AuBiO2 in P2_1/m by MACE-MPA-0+D3(BJ) (machine-learned potential) => formation energy -0.9 eV/atom
SnS in Pmn21 by rev-vdW-DF2 => formation energy -0.6 eV/atom; vs measured: SnS (Pnma): formation enthalpy -24 kcal/mol (298 K)
HfTiZr4In4 in P4/m by rVV10 (remark: doubtful: it includes the strain energy of another functional's geometry) => formation energy -0.1 eV/atom
InGaO3 in C2/c by GGA-PBEsol => formation energy -1.8 eV/atom
Sc2AlNbO7 in C2/m, 100% unlike-species pairs, C2/m ordering by SCAN (remark: doubtful: it includes the strain energy of another functional's geometry) => formation energy -3.4 eV/atom
NbCu2Al in Fm-3m by r²SCAN => formation energy -0.1 eV/atom
SiC2O4 in C2/c by rev-vdW-DF2 => formation energy -1.2 eV/atom
BaLaFeRuO6 in P-42_1m by GGA-PBEsol => formation energy -2.2 eV/atom
ZnAlSbS in R3m by SCAN (remark: doubtful: it includes the strain energy of another functional's geometry) => formation energy -0.5 eV/atom
ZrTiSn2Se2 in P4mm by revTPSS => formation energy -0.8 eV/atom
TiSi2O6 in C222 by SCAN (remark: doubtful: it includes the strain energy of another functional's geometry) => formation energy -3.1 eV/atom
LaMgGeI in R-3m by r2SCAN+D3(BJ) => formation energy -1.2 eV/atom
silicon monoselenide in P6_3mc by r²SCAN (remark: doubtful: it includes the strain energy of another functional's geometry) => formation energy 0.3 eV/atom
MgZn4S3Se2 in I-4m2 by GGA-PBEsol => formation energy -0.8 eV/atom
VFeCoGa in P4_222 by GGA-PBEsol => formation energy -0.4 eV/atom
LiZrPtGa in F-43m by DFT-LDA => formation energy -0.9 eV/atom